DFT results

According to SCAN+rVV10, the (100) surface of Fr4RbBr5 (Immm) (7.7 Å film) has an ionization potential of 5.4 eV. At the mTASK level, a 2D slab of In2SeS (Imm2) (1 ML) shows an ionization potential of 6.4 eV. At the TASK level, the (110) surface of AgAlO2 (I-42d) (10.5 Å film) shows an ionization potential of 5.7 eV. At the HSE06 level, sodium nickel oxide (100) (Pmmn) (7.0 Å thick layer) shows an ionization potential of 4.7 eV. At the r2SCAN+D3(BJ)+SOC level, a 2D slab of TeSe2 (C2) (1 ML) shows an ionization potential of 5.6 eV. At the HSE12s level, a 2D slab of WMoS2Se2 (remark: doubtful) shows an ionization potential of 5.7 eV. At the r2SCAN level, a thin (010)-oriented layer of KLi2Sb (slab thickness of about 14 Å, indexed in the ordered cell, Li atoms nearest the surface replaced with In) shows an ionization potential of 4.2 eV. According to LAK, SrBe2P2 (100) (I4/mmm) (9.1 Å thick layer) has an ionization potential of 4.1 eV. At the rVV10 level, a sheet of ThNI (P4/nmm) (2 layers) shows an ionization potential of 6.0 eV. At the HISS level, GaAlBi2 (11-20) (R3m) (4.5 Å thick layer) shows an ionization potential of 5.1 eV. At the WC level, LaBiO2Te (100) (I4mm) (8.1 Å thick layer) shows an ionization potential of 3.9 eV. At the LDA level, NaAuC2 (110) (P4/mmm) (10.5 Å thick layer) shows an ionization potential of 5.6 eV. At the r2SCAN level, Ag3PTe4 (100) (Pmn2_1) (17.3 Å thick layer) shows an ionization potential of 4.7 eV. At the r2SCAN level, CdHg2STe2 (100) (Imm2) (8.9 Å thick layer) shows an ionization potential of 5.3 eV. According to PBEsol, LaNiBi (110) (F-43m) (9.4 Å thick layer) has an ionization potential of 3.4 eV. At the HSE06 level, the (11-20) surface of KPrO2 (R-3m) (3.6 Å film) shows an ionization potential of 2.6 eV. At the r2SCAN level, a 2D slab of Mo3Re2S10 (Cm) (2-layer slab) shows an ionization potential of 4.5 eV. According to PBEsol, PbCd4Te5 (100) (Imm2) (6.9 Å thick layer) has an ionization potential of 5.0 eV. According to revTPSS, Pb2SeTe (110) (P2/m) (11.5 Å thick layer) has an ionization potential of 4.7 eV. According to rev-vdW-DF2, a 2D slab of gamma′-gallium selenide (3-layer slab) has an ionization potential of 5.5 eV. In experiments on GaSe (phase not stated), the ionisation energy is 5.4 eV. According to N12, InGa4N2As3 (11-20) (R3m) (7.4 Å thick layer) has an ionization potential of 4.6 eV. According to HSE06, the (100) surface of LaAuO3 (P21/m) (11.4 Å film) has an ionization potential of 5.2 eV. At the HSE06 level, copper germanium sulfide (100) (Imm2) (5.6 Å thick layer) shows an ionization potential of 5.7 eV. At the vdW-DF3-opt1 level, K2CuIrH6 (11-20) (P-3m1) (11.3 Å thick layer) shows an ionization potential of 3.6 eV.